Computed values

[LAK on r2SCAN geometries] low-density amorphous InGaZnO4 (5.53 g/cm³), O atom (bonded to 1 In and 2 Ga at 1.84 to 2.20 Å), defect-free, quenched sample 8 (remark: such values missed their lab check; a learned potential made the glass): ¹⁷O quadrupolar coupling constant C_Q = 5.36 MHz